Relaxed structures from a DFT study of these cases:
- a 2-atom Re cluster on β-Si3N4(10-10) with 4.5 NH2 and 4.5 NH per nm²
- a single Re adatom on β-Si3N4(10-10) with 4.5 NH2 and 4.5 NH per nm²
- a 3-atom Re cluster on β-Si3N4(10-10) with 4.5 NH2 and 4.5 NH per nm²
- a 4-atom Re cluster on β-Si3N4(10-10) with 4.5 NH2 and 4.5 NH per nm²
- a 5-atom Re cluster on β-Si3N4(10-10) with 4.5 NH2 and 4.5 NH per nm²
- a 6-atom Re cluster on β-Si3N4(10-10) with 4.5 NH2 and 4.5 NH per nm²

They can include metastable forms and reference structures, such as a clean host or a free molecule. Learned potentials proposed many of the starting structures, and made any amorphous part.

A slab (H30N54ReSi36, net moment 5 μB), relaxed in r2SCAN+rVV10 with the first 48 atoms held:
121
Lattice="11.5584 0 0 -1.5723 11.451 0 0 0 27.6" pbc="T T F"
H 10.956 0.417 2
H 8.768 2.326 2
H 6.58 4.234 2
H 4.391 6.142 2
H 2.203 8.051 2
H 0.014 9.96 2
H 4.838 0.961 3.159
H 2.649 2.87 3.159
H 0.461 4.778 3.159
H 9.831 6.686 3.159
H 7.642 8.595 3.159
H 5.454 10.504 3.159
Si 10.872 0.317 3.477
Si 8.683 2.225 3.477
Si 6.495 4.134 3.477
Si 4.306 6.042 3.477
Si 2.118 7.951 3.477
Si -0.071 9.859 3.477
N 5.232 0.477 3.956
N 9.247 0.663 3.975
N 3.044 2.386 3.956
N 7.058 2.571 3.975
N 0.855 4.294 3.956
N 4.87 4.48 3.975
N 10.225 6.203 3.956
N 2.681 6.388 3.975
N 8.037 8.111 3.956
N 0.493 8.297 3.975
N 5.848 10.02 3.956
N 9.863 10.205 3.975
N 0.355 1.511 4.179
N 9.725 3.42 4.179
N 7.536 5.328 4.179
N 5.348 7.237 4.179
N 3.159 9.145 4.179
N 0.971 11.054 4.179
Si 1.998 1.186 4.629
Si -0.19 3.095 4.629
Si 9.18 5.004 4.629
Si 6.991 6.912 4.629
Si 4.803 8.82 4.629
Si 2.614 10.729 4.629
Si 6.138 1.516 4.997
Si 3.95 3.425 4.997
Si 1.761 5.333 4.997
Si -0.427 7.242 4.997
Si 8.943 9.15 4.997
Si 6.754 11.059 4.997
N 7.251 0.596 5.941
N 5.065 2.509 5.929
N 2.871 4.415 5.939
N 0.686 6.324 5.949
N 10.055 8.234 5.947
N 7.867 10.143 5.946
N 2.132 1.284 6.36
N -0.078 3.172 6.356
N 9.294 5.079 6.362
N 7.11 6.983 6.364
N 4.932 8.899 6.361
N 2.75 10.831 6.365
Si 3.239 0.364 7.319
Si 1.048 2.259 7.31
Si 10.42 4.163 7.314
Si 8.232 6.069 7.323
Si 6.049 7.977 7.32
Si 3.86 9.888 7.306
Si 5.199 2.648 7.641
Si 7.391 0.734 7.659
Si 2.993 4.549 7.659
Si 0.811 6.456 7.677
Si 10.18 8.366 7.675
Si 7.995 10.275 7.674
N 9.015 0.404 8.145
N 6.831 2.312 8.101
N 4.639 4.219 8.091
N 0.257 8.033 8.149
N 2.449 6.124 8.156
N 9.627 9.943 8.15
N 1.975 3.326 8.273
N -0.233 5.244 8.298
N 9.132 7.156 8.304
N 6.943 9.068 8.304
N 4.755 10.983 8.305
N 0.162 1.223 8.372
N 4.203 1.409 8.353
N 9.533 3.137 8.397
N 7.348 5.035 8.416
N 5.162 6.94 8.398
N 2.969 8.855 8.368
N 0.775 10.762 8.357
H 4.86 0.759 8.808
Si 10.096 1.557 8.866
Si 7.895 3.444 8.856
Si 5.707 5.355 8.857
Si 3.526 7.284 8.858
Si 1.337 9.193 8.852
Si -0.848 11.1 8.856
H 0.022 4.876 9.204
H 9.454 6.744 9.169
H 7.28 8.645 9.159
H 5.108 10.551 9.15
H 2.079 3.102 9.27
N 7.769 3.089 10.53
N 5.492 4.999 10.543
N 10.071 1.28 10.567
N 3.49 7.05 10.57
N 1.297 8.937 10.556
N -0.874 10.838 10.559
Re 4.094 2.554 10.762
H 6.849 2.827 10.884
H 4.689 5.506 10.921
H 0.39 9.185 10.941
H 9.177 1.525 10.977
H 2.571 7.232 10.961
H 9.777 11.046 10.961
H 10.808 1.747 11.081
H 4.157 7.627 11.072
H 1.997 9.467 11.063
H -0.174 11.38 11.058
H 8.287 3.627 11.211
H 6.291 5.102 11.153

A slab (H30N54ReSi36, net moment 5 μB), relaxed in r2SCAN+rVV10 with the first 48 atoms held:
121
Lattice="11.5584 0 0 -1.5723 11.451 0 0 0 27.6" pbc="T T F"
H 10.956 0.417 2
H 8.768 2.326 2
H 6.58 4.234 2
H 4.391 6.142 2
H 2.203 8.051 2
H 0.014 9.96 2
H 4.838 0.961 3.159
H 2.649 2.87 3.159
H 0.461 4.778 3.159
H 9.831 6.686 3.159
H 7.642 8.595 3.159
H 5.454 10.504 3.159
Si 10.872 0.317 3.477
Si 8.683 2.225 3.477
Si 6.495 4.134 3.477
Si 4.306 6.042 3.477
Si 2.118 7.951 3.477
Si -0.071 9.859 3.477
N 5.232 0.477 3.956
N 9.247 0.663 3.975
N 3.044 2.386 3.956
N 7.058 2.571 3.975
N 0.855 4.294 3.956
N 4.87 4.48 3.975
N 10.225 6.203 3.956
N 2.681 6.388 3.975
N 8.037 8.111 3.956
N 0.493 8.297 3.975
N 5.848 10.02 3.956
N 9.863 10.205 3.975
N 0.355 1.511 4.179
N 9.725 3.42 4.179
N 7.536 5.328 4.179
N 5.348 7.237 4.179
N 3.159 9.145 4.179
N 0.971 11.054 4.179
Si 1.998 1.186 4.629
Si -0.19 3.095 4.629
Si 9.18 5.004 4.629
Si 6.991 6.912 4.629
Si 4.803 8.82 4.629
Si 2.614 10.729 4.629
Si 6.138 1.516 4.997
Si 3.95 3.425 4.997
Si 1.761 5.333 4.997
Si -0.427 7.242 4.997
Si 8.943 9.15 4.997
Si 6.754 11.059 4.997
N 7.253 0.598 5.945
N 5.062 2.506 5.949
N 2.875 4.416 5.946
N 0.684 6.325 5.945
N 10.057 8.233 5.942
N 7.87 10.145 5.942
N 2.114 1.262 6.357
N -0.068 3.172 6.358
N 9.307 5.085 6.358
N 7.122 7.009 6.365
N 4.931 8.915 6.361
N 2.723 10.801 6.354
Si 3.236 0.344 7.311
Si 1.051 2.253 7.314
Si 10.424 4.161 7.314
Si 8.235 6.064 7.306
Si 6.032 7.985 7.31
Si 3.847 9.891 7.311
Si 7.371 0.734 7.67
Si 5.187 2.639 7.677
Si 2.998 4.548 7.674
Si 0.809 6.458 7.671
Si 10.197 8.373 7.662
Si 8 10.291 7.661
N 9.008 0.399 8.139
N 2.441 6.125 8.14
N 0.26 8.037 8.145
N 9.629 9.945 8.126
N 6.823 2.307 8.154
N 4.632 4.215 8.156
N 4.145 1.423 8.29
N 1.947 3.341 8.297
N -0.248 5.256 8.301
N 9.126 7.17 8.3
N 4.787 10.949 8.269
N 0.165 1.22 8.391
N 9.535 3.124 8.38
N 7.344 5.037 8.371
N 5.147 6.946 8.37
N 2.966 8.855 8.381
N 7.017 9.01 8.361
N 0.778 10.767 8.39
H 7.734 8.334 8.692
Si 10.09 1.548 8.864
Si 7.905 3.462 8.864
Si 5.714 5.372 8.861
Si 3.517 7.275 8.861
Si 1.34 9.189 8.87
Si -0.854 11.091 8.861
H 4.312 1.12 9.239
H 2.214 2.967 9.197
H 0.06 4.854 9.176
H 9.453 6.756 9.164
H 4.784 10.78 9.277
N 10.019 1.25 10.557
N 7.862 3.207 10.566
N 5.682 5.123 10.565
N 3.456 6.967 10.555
N 1.307 8.914 10.568
N -0.92 10.778 10.553
Re 6.412 9.361 10.674
H 2.532 7.143 10.937
H 9.112 1.448 10.965
H 6.969 3.468 10.973
H 4.771 5.35 10.953
H 0.421 9.162 10.993
H 9.713 10.899 10.95
H 10.739 1.688 11.117
H 8.6 3.668 11.084
H 6.374 5.67 11.068
H 4.124 7.511 11.098
H 2.067 9.334 11.089
H -0.252 11.285 11.12

A slab (H30N54ReSi36, net moment 5 μB), relaxed in r2SCAN+rVV10 with the first 48 atoms held:
121
Lattice="11.5584 0 0 -1.5723 11.451 0 0 0 27.6" pbc="T T F"
H 10.956 0.417 2
H 8.768 2.326 2
H 6.58 4.234 2
H 4.391 6.142 2
H 2.203 8.051 2
H 0.014 9.96 2
H 4.838 0.961 3.159
H 2.649 2.87 3.159
H 0.461 4.778 3.159
H 9.831 6.686 3.159
H 7.642 8.595 3.159
H 5.454 10.504 3.159
Si 10.872 0.317 3.477
Si 8.683 2.225 3.477
Si 6.495 4.134 3.477
Si 4.306 6.042 3.477
Si 2.118 7.951 3.477
Si -0.071 9.859 3.477
N 5.232 0.477 3.956
N 9.247 0.663 3.975
N 3.044 2.386 3.956
N 7.058 2.571 3.975
N 0.855 4.294 3.956
N 4.87 4.48 3.975
N 10.225 6.203 3.956
N 2.681 6.388 3.975
N 8.037 8.111 3.956
N 0.493 8.297 3.975
N 5.848 10.02 3.956
N 9.863 10.205 3.975
N 0.355 1.511 4.179
N 9.725 3.42 4.179
N 7.536 5.328 4.179
N 5.348 7.237 4.179
N 3.159 9.145 4.179
N 0.971 11.054 4.179
Si 1.998 1.186 4.629
Si -0.19 3.095 4.629
Si 9.18 5.004 4.629
Si 6.991 6.912 4.629
Si 4.803 8.82 4.629
Si 2.614 10.729 4.629
Si 6.138 1.516 4.997
Si 3.95 3.425 4.997
Si 1.761 5.333 4.997
Si -0.427 7.242 4.997
Si 8.943 9.15 4.997
Si 6.754 11.059 4.997
N 2.873 4.416 5.945
N 0.685 6.326 5.946
N 10.055 8.231 5.943
N 7.867 10.141 5.941
N 7.254 0.603 5.95
N 5.067 2.509 5.95
N 2.122 1.27 6.361
N -0.063 3.175 6.361
N 9.31 5.09 6.357
N 7.117 6.999 6.353
N 4.923 8.904 6.354
N 2.733 10.81 6.357
Si 3.244 0.351 7.313
Si 1.06 2.263 7.314
Si 10.434 4.179 7.308
Si 8.241 6.087 7.305
Si 6.044 7.983 7.305
Si 3.857 9.89 7.309
Si 7.369 0.728 7.677
Si 5.188 2.643 7.679
Si 3.001 4.554 7.672
Si 0.815 6.464 7.673
Si 10.188 8.365 7.668
Si 7.996 10.261 7.661
N 9.017 0.394 8.14
N 4.635 4.22 8.145
N 2.448 6.13 8.146
N 0.263 8.043 8.145
N 9.633 9.945 8.128
N 6.826 2.306 8.178
N 4.141 1.435 8.304
N 1.959 3.341 8.306
N -0.222 5.247 8.304
N 9.151 7.155 8.288
N 6.956 9.058 8.278
N 4.751 10.976 8.288
N 0.168 1.225 8.397
N 9.535 3.135 8.374
N 7.345 5.051 8.365
N 5.156 6.952 8.373
N 2.969 8.861 8.38
N 0.782 10.777 8.393
Si 10.092 1.563 8.821
Si 7.903 3.486 8.842
Si -0.856 11.087 8.849
Si 5.713 5.378 8.851
Si 3.529 7.285 8.857
Si 1.342 9.195 8.861
H 2.311 2.906 9.149
H 0.128 4.811 9.147
H 4.448 1.026 9.177
H 9.395 6.797 9.201
H 7.129 8.749 9.228
H 4.918 10.687 9.248
N -0.97 10.794 10.536
N 9.908 1.344 10.573
N 7.916 3.311 10.572
N 5.66 5.106 10.554
N 3.488 7.02 10.561
N 1.308 8.929 10.566
H 9.231 2.052 10.902
H 4.746 5.344 10.931
H 9.688 10.521 10.935
H 6.98 3.353 10.963
H 8.445 4.055 11.018
H 2.579 7.237 10.957
H 0.415 9.182 10.974
H 10.777 1.41 11.089
H 6.35 5.631 11.08
H 4.189 7.544 11.074
H 2.044 9.402 11.078
Re 7.089 10.884 11.133
H -0.414 11.319 11.194

A slab (H30N54ReSi36, net moment 5 μB), relaxed in r2SCAN+rVV10 with the first 48 atoms held:
121
Lattice="11.5584 0 0 -1.5723 11.451 0 0 0 27.6" pbc="T T F"
H 10.956 0.417 2
H 8.768 2.326 2
H 6.58 4.234 2
H 4.391 6.142 2
H 2.203 8.051 2
H 0.014 9.96 2
H 4.838 0.961 3.159
H 2.649 2.87 3.159
H 0.461 4.778 3.159
H 9.831 6.686 3.159
H 7.642 8.595 3.159
H 5.454 10.504 3.159
Si 10.872 0.317 3.477
Si 8.683 2.225 3.477
Si 6.495 4.134 3.477
Si 4.306 6.042 3.477
Si 2.118 7.951 3.477
Si -0.071 9.859 3.477
N 5.232 0.477 3.956
N 9.247 0.663 3.975
N 3.044 2.386 3.956
N 7.058 2.571 3.975
N 0.855 4.294 3.956
N 4.87 4.48 3.975
N 10.225 6.203 3.956
N 2.681 6.388 3.975
N 8.037 8.111 3.956
N 0.493 8.297 3.975
N 5.848 10.02 3.956
N 9.863 10.205 3.975
N 0.355 1.511 4.179
N 9.725 3.42 4.179
N 7.536 5.328 4.179
N 5.348 7.237 4.179
N 3.159 9.145 4.179
N 0.971 11.054 4.179
Si 1.998 1.186 4.629
Si -0.19 3.095 4.629
Si 9.18 5.004 4.629
Si 6.991 6.912 4.629
Si 4.803 8.82 4.629
Si 2.614 10.729 4.629
Si 6.138 1.516 4.997
Si 3.95 3.425 4.997
Si 1.761 5.333 4.997
Si -0.427 7.242 4.997
Si 8.943 9.15 4.997
Si 6.754 11.059 4.997
N 7.253 0.599 5.943
N 5.063 2.507 5.947
N 2.875 4.416 5.945
N 0.683 6.324 5.944
N 10.057 8.233 5.942
N 7.87 10.144 5.941
N 2.117 1.265 6.358
N -0.067 3.174 6.359
N 9.307 5.085 6.358
N 7.121 7.007 6.365
N 4.93 8.912 6.361
N 2.727 10.803 6.355
Si 3.238 0.346 7.311
Si 1.053 2.255 7.314
Si 10.425 4.161 7.314
Si 8.235 6.063 7.306
Si 6.03 7.983 7.307
Si 3.849 9.892 7.311
Si 7.372 0.733 7.669
Si 5.187 2.639 7.676
Si 2.998 4.548 7.672
Si 0.81 6.458 7.67
Si 10.199 8.373 7.66
Si 8 10.293 7.659
N 9.009 0.399 8.137
N 2.442 6.125 8.136
N 0.261 8.037 8.145
N 9.63 9.945 8.123
N 6.823 2.307 8.151
N 4.634 4.217 8.15
N 4.146 1.423 8.292
N 1.95 3.34 8.297
N -0.247 5.257 8.298
N 9.123 7.174 8.298
N 4.787 10.948 8.272
N 0.166 1.22 8.39
N 9.535 3.125 8.381
N 7.344 5.037 8.37
N 5.147 6.946 8.369
N 2.966 8.854 8.377
N 7.02 9.007 8.358
N 0.779 10.767 8.387
H 7.748 8.327 8.668
Si 10.091 1.548 8.864
Si 7.905 3.461 8.861
Si 5.714 5.371 8.861
Si 3.516 7.275 8.859
Si 1.341 9.191 8.868
Si -0.854 11.09 8.857
H 4.36 1.086 9.221
H 2.228 2.959 9.191
H 0.043 4.867 9.185
H 9.431 6.774 9.176
H 4.843 10.729 9.271
N -0.925 10.771 10.548
N 10.017 1.25 10.555
N 7.858 3.202 10.562
N 5.679 5.123 10.564
N 3.451 6.967 10.553
N 1.312 8.922 10.566
Re 6.423 9.283 10.643
H 2.524 7.138 10.929
H 9.699 10.843 10.934
H 9.114 1.471 10.965
H 6.959 3.446 10.965
H 4.769 5.356 10.953
H 0.431 9.191 10.991
H 10.75 1.661 11.117
H 8.582 3.682 11.084
H 6.375 5.665 11.067
H 4.112 7.516 11.098
H 2.08 9.335 11.081
H -0.291 11.307 11.128

A slab (H30N54ReSi36, net moment 5 μB), relaxed in PBEsol with the first 48 atoms held:
121
Lattice="11.5584 0 0 -1.5723 11.451 0 0 0 27.6" pbc="T T F"
H 10.956 0.417 2
H 8.768 2.326 2
H 6.58 4.234 2
H 4.391 6.142 2
H 2.203 8.051 2
H 0.014 9.96 2
H 4.838 0.961 3.159
H 2.649 2.87 3.159
H 0.461 4.778 3.159
H 9.831 6.686 3.159
H 7.642 8.595 3.159
H 5.454 10.504 3.159
Si 10.872 0.317 3.477
Si 8.683 2.225 3.477
Si 6.495 4.134 3.477
Si 4.306 6.042 3.477
Si 2.118 7.951 3.477
Si -0.071 9.859 3.477
N 5.232 0.477 3.956
N 9.247 0.663 3.975
N 3.044 2.386 3.956
N 7.058 2.571 3.975
N 0.855 4.294 3.956
N 4.87 4.48 3.975
N 10.225 6.203 3.956
N 2.681 6.388 3.975
N 8.037 8.111 3.956
N 0.493 8.297 3.975
N 5.848 10.02 3.956
N 9.863 10.205 3.975
N 0.355 1.511 4.179
N 9.725 3.42 4.179
N 7.536 5.328 4.179
N 5.348 7.237 4.179
N 3.159 9.145 4.179
N 0.971 11.054 4.179
Si 1.998 1.186 4.629
Si -0.19 3.095 4.629
Si 9.18 5.004 4.629
Si 6.991 6.912 4.629
Si 4.803 8.82 4.629
Si 2.614 10.729 4.629
Si 6.138 1.516 4.997
Si 3.95 3.425 4.997
Si 1.761 5.333 4.997
Si -0.427 7.242 4.997
Si 8.943 9.15 4.997
Si 6.754 11.059 4.997
N 10.058 8.236 5.949
N 7.869 10.142 5.947
N 7.254 0.605 5.956
N 5.07 2.514 5.956
N 2.877 4.421 5.951
N 0.689 6.33 5.952
N 2.124 1.269 6.369
N -0.061 3.175 6.369
N 9.313 5.089 6.364
N 7.123 7 6.359
N 4.929 8.906 6.36
N 2.74 10.813 6.364
Si 3.251 0.355 7.327
Si 1.067 2.268 7.329
Si 10.441 4.184 7.322
Si 8.25 6.094 7.316
Si 6.05 7.987 7.316
Si 3.866 9.895 7.324
Si 7.373 0.731 7.686
Si 5.191 2.647 7.69
Si 3.005 4.558 7.683
Si 0.818 6.467 7.685
Si 10.193 8.369 7.679
Si 8.001 10.265 7.673
N 9.025 0.404 8.139
N 9.641 9.952 8.139
N 6.832 2.312 8.19
N 4.64 4.225 8.159
N 2.453 6.134 8.162
N 0.27 8.048 8.16
N 4.144 1.437 8.336
N 1.967 3.34 8.34
N -0.21 5.242 8.337
N 9.164 7.15 8.319
N 6.965 9.056 8.3
N 4.755 10.98 8.321
N 0.177 1.232 8.429
N 9.544 3.141 8.399
N 7.352 5.057 8.384
N 5.163 6.954 8.391
N 2.977 8.864 8.4
N 0.789 10.78 8.416
Si 10.095 1.564 8.847
Si 7.908 3.492 8.864
Si 5.719 5.382 8.878
Si 3.535 7.288 8.885
Si 1.349 9.197 8.891
Si -0.85 11.089 8.884
H 4.546 0.958 9.146
H 2.421 2.833 9.105
H 0.244 4.731 9.1
H 9.524 6.704 9.165
H 7.185 8.721 9.243
H 5.022 10.63 9.254
N 9.858 1.336 10.6
N 7.918 3.321 10.605
N 5.656 5.112 10.589
N 3.488 7.024 10.597
N 1.307 8.928 10.603
N -0.972 10.777 10.576
H 9.129 2.052 10.885
H 4.724 5.384 10.941
H 9.654 10.509 10.95
H 6.964 3.417 10.98
H 8.467 4.073 11.037
H 2.561 7.276 10.971
H 0.395 9.22 10.981
H 10.714 1.454 11.15
H 6.343 5.668 11.108
H 4.189 7.576 11.101
H 2.039 9.432 11.109
Re 7.168 10.865 11.134
H -0.454 11.351 11.24

A slab (H30N54ReSi36, net moment 5 μB), relaxed in rev-vdW-DF2 with the first 48 atoms held:
121
Lattice="11.5584 0 0 -1.5723 11.451 0 0 0 27.6" pbc="T T F"
H 10.956 0.417 2
H 8.768 2.326 2
H 6.58 4.234 2
H 4.391 6.142 2
H 2.203 8.051 2
H 0.014 9.96 2
H 4.838 0.961 3.159
H 2.649 2.87 3.159
H 0.461 4.778 3.159
H 9.831 6.686 3.159
H 7.642 8.595 3.159
H 5.454 10.504 3.159
Si 10.872 0.317 3.477
Si 8.683 2.225 3.477
Si 6.495 4.134 3.477
Si 4.306 6.042 3.477
Si 2.118 7.951 3.477
Si -0.071 9.859 3.477
N 5.232 0.477 3.956
N 9.247 0.663 3.975
N 3.044 2.386 3.956
N 7.058 2.571 3.975
N 0.855 4.294 3.956
N 4.87 4.48 3.975
N 10.225 6.203 3.956
N 2.681 6.388 3.975
N 8.037 8.111 3.956
N 0.493 8.297 3.975
N 5.848 10.02 3.956
N 9.863 10.205 3.975
N 0.355 1.511 4.179
N 9.725 3.42 4.179
N 7.536 5.328 4.179
N 5.348 7.237 4.179
N 3.159 9.145 4.179
N 0.971 11.054 4.179
Si 1.998 1.186 4.629
Si -0.19 3.095 4.629
Si 9.18 5.004 4.629
Si 6.991 6.912 4.629
Si 4.803 8.82 4.629
Si 2.614 10.729 4.629
Si 6.138 1.516 4.997
Si 3.95 3.425 4.997
Si 1.761 5.333 4.997
Si -0.427 7.242 4.997
Si 8.943 9.15 4.997
Si 6.754 11.059 4.997
N 7.254 0.605 5.96
N 5.069 2.511 5.962
N 2.875 4.418 5.956
N 0.687 6.327 5.957
N 10.057 8.234 5.954
N 7.868 10.141 5.951
N 2.12 1.268 6.372
N -0.065 3.174 6.372
N 9.309 5.09 6.368
N 7.117 7 6.362
N 4.921 8.902 6.364
N 2.734 10.812 6.368
Si 3.254 0.362 7.334
Si 1.069 2.273 7.337
Si 10.443 4.189 7.33
Si 8.25 6.099 7.325
Si 6.053 7.994 7.326
Si 3.868 9.902 7.331
Si 7.386 0.744 7.692
Si 5.203 2.658 7.697
Si 3.015 4.57 7.689
Si 0.829 6.48 7.69
Si 10.202 8.381 7.685
Si 8.007 10.278 7.679
N 9.039 0.418 8.149
N 9.651 9.966 8.147
N 6.846 2.327 8.198
N 4.655 4.242 8.162
N 2.468 6.152 8.164
N 0.283 8.065 8.163
N 4.152 1.45 8.331
N 1.969 3.357 8.334
N -0.211 5.262 8.331
N 9.162 7.169 8.314
N 6.964 9.074 8.299
N 4.766 10.991 8.317
N 9.557 3.158 8.433
N 7.365 5.075 8.42
N 5.176 6.975 8.428
N 2.99 8.884 8.435
N 0.801 10.8 8.448
N 0.189 1.248 8.458
Si 10.104 1.575 8.874
Si 7.917 3.504 8.892
Si 5.727 5.395 8.901
Si 3.543 7.301 8.908
Si 1.357 9.21 8.912
Si -0.842 11.102 8.899
H 4.443 1.047 9.221
H 2.308 2.926 9.194
H 0.127 4.83 9.191
H 9.392 6.816 9.242
H 7.082 8.818 9.281
H 4.955 10.685 9.276
N 9.894 1.337 10.635
N 7.91 3.312 10.633
N 5.648 5.097 10.611
N 3.479 7.012 10.619
N 1.3 8.919 10.624
N -0.973 10.781 10.592
H 9.192 2.051 10.948
H 6.958 3.363 11.012
H 4.716 5.335 10.971
H 2.551 7.228 10.999
H 0.389 9.175 11.016
H 9.675 10.5 10.979
H 8.44 4.06 11.092
H 4.171 7.549 11.15
H 10.763 1.437 11.168
H 6.326 5.636 11.156
H 2.026 9.408 11.154
H -0.442 11.331 11.266
Re 7.107 10.892 11.364

A slab (H30N54Re2Si36, net moment 2 μB), relaxed in r2SCAN+rVV10 with the first 48 atoms held:
122
Lattice="11.5584 0 0 -1.5723 11.451 0 0 0 27.6" pbc="T T F"
H 10.956 0.417 2
H 8.768 2.326 2
H 6.58 4.234 2
H 4.391 6.142 2
H 2.203 8.051 2
H 0.014 9.96 2
H 4.838 0.961 3.159
H 2.649 2.87 3.159
H 0.461 4.778 3.159
H 9.831 6.686 3.159
H 7.642 8.595 3.159
H 5.454 10.504 3.159
Si 10.872 0.317 3.477
Si 8.683 2.225 3.477
Si 6.495 4.134 3.477
Si 4.306 6.042 3.477
Si 2.118 7.951 3.477
Si -0.071 9.859 3.477
N 5.232 0.477 3.956
N 9.247 0.663 3.975
N 3.044 2.386 3.956
N 7.058 2.571 3.975
N 0.855 4.294 3.956
N 4.87 4.48 3.975
N 10.225 6.203 3.956
N 2.681 6.388 3.975
N 8.037 8.111 3.956
N 0.493 8.297 3.975
N 5.848 10.02 3.956
N 9.863 10.205 3.975
N 0.355 1.511 4.179
N 9.725 3.42 4.179
N 7.536 5.328 4.179
N 5.348 7.237 4.179
N 3.159 9.145 4.179
N 0.971 11.054 4.179
Si 1.998 1.186 4.629
Si -0.19 3.095 4.629
Si 9.18 5.004 4.629
Si 6.991 6.912 4.629
Si 4.803 8.82 4.629
Si 2.614 10.729 4.629
Si 6.138 1.516 4.997
Si 3.95 3.425 4.997
Si 1.761 5.333 4.997
Si -0.427 7.242 4.997
Si 8.943 9.15 4.997
Si 6.754 11.059 4.997
N 7.254 0.594 5.926
N 5.062 2.498 5.946
N 10.054 8.229 5.946
N 7.869 10.138 5.929
N 2.881 4.416 5.957
N 0.691 6.325 5.956
N 2.087 1.277 6.358
N -0.099 3.173 6.358
N 9.286 5.082 6.358
N 7.112 7.009 6.36
N 4.945 8.955 6.369
N 2.719 10.837 6.359
Si 3.206 0.356 7.309
Si 1.021 2.26 7.319
Si 10.401 4.161 7.32
Si 8.22 6.069 7.311
Si 6.027 7.985 7.309
Si 3.831 9.894 7.305
Si 7.39 0.75 7.633
Si 8.016 10.287 7.637
Si 5.189 2.635 7.669
Si 3.004 4.548 7.691
Si 0.814 6.457 7.69
Si 10.181 8.364 7.671
N 9.014 0.396 8.071
N 6.834 2.3 8.109
N 9.627 9.948 8.121
N 4.642 4.19 8.174
N 2.45 6.121 8.194
N 0.24 8.031 8.169
N 4.173 1.39 8.3
N 1.964 3.32 8.285
N -0.247 5.249 8.286
N 5.119 6.926 8.312
N 9.1 7.176 8.3
N 2.905 8.86 8.316
N 6.975 9.055 8.33
N 4.739 11.001 8.322
N 0.13 1.25 8.416
N 9.514 3.145 8.419
N 7.33 5.043 8.38
N 0.739 10.791 8.38
H 5.614 0.088 8.847
Si 3.527 7.339 8.849
Si 10.038 1.55 8.879
Si 7.862 3.471 8.867
Si 5.691 5.392 8.865
H 7.584 8.459 8.895
Si 1.303 9.215 8.867
Si -0.889 11.112 8.874
H 3.798 1.567 9.222
H 9.333 6.828 9.221
H 1.792 3.293 9.28
H -0.208 5.046 9.275
Re 5.739 9.923 10.057
N 9.776 1.194 10.512
N 7.533 3.297 10.545
N 5.489 5.381 10.569
N 3.474 7.264 10.609
N 1.329 8.99 10.565
N -0.969 10.773 10.556
H 9.055 0.509 10.778
H 7.531 2.337 10.874
H 3.804 6.34 10.909
H 2.515 7.443 10.921
H 9.648 10.777 10.931
H 5.876 4.549 11.002
H 5.865 6.215 11.029
H 0.457 9.24 11.017
H 2.118 9.443 11.035
H 8.077 3.857 11.189
H -0.38 11.333 11.159
H 10.175 1.681 11.297
Re 4.823 8.752 11.567
